{"formula": "Mg5Ni2O8", "sg": "Immm, No. 71", "xc": "r²SCAN", "magnetization M [Bohr magnetons per atom]": 0.00}
{"formula": "Ba3(BO3)2", "sg": "Cmc21", "xc": "r²SCAN", "magnetization M [Bohr magnetons per atom]": 0.00}
{"formula": "β-Pb3(PO4)2", "sg": "R-3m, No. 166", "xc": "HSE", "calculated band gap [eV]": 4.59}
{"formula": "Ca3Ni7Cu2", "sg": "R-3m, No. 166", "xc": "r²SCAN", "remark": "the magnetic order is undecided", "maximum on-site magnetic moment [Bohr magnetons]": 0.35, "magnetization [T]": 0.10, "abs(P(E_F)) [%]": 35, "energy advantage of parallel spin alignment over the best alternative arrangement [meV per magnetic atom]": 4}
{"formula": "CsSbAsF7", "sg": "P21, No. 4", "xc": "r2SCAN+D3", "density [g/cm^3]": 4.06, "ΔE vs. competing phases [meV/atom]": 28}
{"formula": "BaB2O4", "sg": "R3c, No. 161", "xc": "HSE", "magnetization M [Bohr magnetons per atom]": 0.00}
{"formula": "LiSrF3", "sg": "R-3c, No. 167", "xc": "r2SCAN0", "calculated smallest direct band-gap energy E_g,dir [eV]": 11.30, "density [g/cm^3]": 4.52, "ΔE vs. competing phases [meV/atom]": 37}
{"formula": "CoFeO2(OH)2", "sg": "Pm, No. 6", "xc": "r2SCAN+U", "density [g/cm^3]": 4.88, "ΔE vs. competing phases [meV/atom]": 37}
{"formula": "BeNiF5", "sg": "P4/n, No. 85", "xc": "r²SCAN", "volume [Å^3/atom]": 10.1}
{"formula": "I4O10", "sg": "P-1", "xc": "r2SCAN+rVV10", "density [g/cm^3]": 4.79, "ΔE vs. competing phases [meV/atom]": 77, "E_coh [eV atom⁻¹]": 2.66, "lab value": "I4O10 (P21/c): density 4.98 g/cm³ (298 K)"}
{"formula": "Ca3Ga2P4", "sg": "Pnnm", "xc": "DD-RSH-CAM with spin-orbit coupling", "calculated band gap [eV]": 1.43}
{"formula": "BaAu4Al4", "sg": "I4/m, No. 87", "xc": "r²SCAN", "volume [Å^3/atom]": 21.1}